First-principles data

According to transition-state theory on PBEsol with r2SCAN+rVV10's prefactor, one In adatom on Cl/Si(100)-(2×1) with Cl–Si–Si–Cl dimers (remark: the same calculation in r2SCAN+rVV10 missed its lab check on barriers) has a Γ_hop per path in the second easiest direction at 25 °C of 28000 s⁻¹, a Γ_hop per path in the second easiest direction at 100 °C of 900000 s⁻¹, a Γ_hop per path in the second easiest direction at 250 °C of 4.7e+07 s⁻¹ and a Γ_hop per path in the second easiest direction at 400 °C of 4.2e+08 s⁻¹.
At the transition-state theory on r2SCAN+rVV10 level, Cl_1 on Mo(211) (remark: this method missed its lab check on barriers; the slab's magnetism may be an artefact) shows a Γ_hop per path in the second easiest direction at 25 °C of 13 s⁻¹, a Γ_hop per path in the second easiest direction at 100 °C of 2900 s⁻¹, a Γ_hop per path in the second easiest direction at 250 °C of 1.3e+06 s⁻¹ and a Γ_hop per path in the second easiest direction at 400 °C of 4e+07 s⁻¹.
At the transition-state theory on PBEsol with r2SCAN+rVV10's prefactor level, a single Ag adatom on bare rutile TiO2(110) (remark: the same calculation in r2SCAN+rVV10 missed its lab check on barriers; the search for paths was incomplete; a saddle lies slightly off the traced path; depends on the slab's thickness; the prefactor is assumed, and may be tenfold off) shows a Γ_hop per path in the second easiest direction at 25 °C of 1700 s⁻¹, a Γ_hop per path in the second easiest direction at 100 °C of 96000 s⁻¹, a Γ_hop per path in the second easiest direction at 250 °C of 9.7e+06 s⁻¹ and a Γ_hop per path in the second easiest direction at 400 °C of 1.3e+08 s⁻¹.